half-Heusler ZrCoSb [F-43m] / PET-OMat-S (machine-learned potential) / E_form: -0.76 eV atom⁻¹
monoclinic Sn2HfGeN4 [Cm], +3% uniaxial strain along [010], other dimensions held / PBEsol / E_strained − E_unstrained: 7.593 meV atom⁻¹ / uniaxial stress (tension positive): 5.221 GPa